* CuAu-ordered InGaP2 in P-4m2: GGA-PBEsol lowest zone-centre optic mode frequency (negative when imaginary) 78.98 1/cm
* Co2Cu5Ni5 in C2/m: SevenNet-0 (machine-learned potential) lowest zone-centre optic mode frequency (negative when imaginary) 108.3 1/cm
* CMgMoTi in P63mc: PET-OMat-S (machine-learned potential) lowest zone-centre optic mode frequency (negative when imaginary) 47.93 1/cm
* C2Hf4N3W in I4mm: SevenNet-l3i5 (machine-learned potential) lowest zone-centre optic mode frequency (negative when imaginary) 41.47 1/cm